PBE+D3(BJ) predicts that a 2D slab of TiSbSe<sub>2</sub>Te<sub>2</sub> (space group Pm, no. 6) (1L) has a mean nearest-neighbour (NN) spacing of 2.662 angstrom, a thickness excluding van der Waals radii of 3.466 angstrom, an a-axis length of 3.693 angstrom and a b-axis lattice constant of 6.903 angstrom.
PBE gives the (110) surface of Co (space group Fm-3m) (6.1 Å film) a density of states within about 0.2 eV of the Fermi energy of 1.156 states/eV per atom, a degree of spin polarisation around E<sub>F</sub> of -73.72 % and a largest local spin magnetic moment μ<sub>spin</sub> of 1.857 μB.
PBE predicts that a Mn<sub>Co</sub> center in fluorite-type CoSi<sub>2</sub> (on 1 of 8 sublattice sites) has a density of states within about 0.4 eV of the Fermi energy of 0.425 states/eV per atom, a degree of spin polarisation around E<sub>F</sub> of -6.55 %, a net magnetic moment of the simulation cell (spin only) of 1.624 μB and a largest local spin magnetic moment μ<sub>spin</sub> of 1.294 μB.
Experimentally, HAlO2 (boehmite, Cmcm) has a mean surface energy of 0.5 J/m². r2SCAN gives the (010) surface plane of diaspore (HAlO<sub>2</sub>) (7.1 Å thick) (remark: doubtful: it includes the strain energy of another functional's geometry) a surface energy σ of 1.93 J m-2.
MACE-MPA-0 (machine-learned potential) predicts that a neutral C interstitial in L12 MnNi3 (space group Pm-3m) (32-atom cell, Ni-rich) has a formation enthalpy of 0.06 eV.
PW91 gives the (010) surface of InGa2P2As (space group Imm2) (4.0 Å film) an E<sub>vac</sub> − E<sub>CBM</sub> of 3.78 eV.
PBE gives the (001) surface of Co2Cu (space group P2/m) (6.1 Å film) a work function of 4.87 eV.
PET-OMat-S (machine-learned potential) gives Co<sub>2</sub>NiPtSi<sub>8</sub> (space group P2/m, no. 10) a formation energy of -0.43 eV atom⁻¹.